r2SCAN+rVV10 gives Ge3Sc4 (space group I-43d) a mean formation energy of a set of vacancies of 2.48 eV.
r2SCAN gives GeSrZn (space group P63/mmc) a mean formation energy of a set of vacancies of 1.90 eV.
r2SCAN predicts that GeSiV6 (space group Pm-3) has a mean formation energy of a set of vacancies of 2.26 eV.
r2SCAN gives Re3Ni2Ir (space group Pmma) a mean formation energy of a set of vacancies of 2.15 eV.
r2SCAN gives FeSi2Ti (space group Pbam) a mean formation energy of a set of vacancies of 1.56 eV.
r2SCAN predicts that Co4Si4Zr3 (space group Immm) has a mean formation energy of a set of vacancies of 2.29 eV.
PBEsol predicts that BaThCuZnSi2 (space group P3m1) has a mean formation energy of a set of vacancies of 1.94 eV.
LDA gives MgRuSi (space group P4/nmm) a mean formation energy of a set of vacancies of 2.33 eV.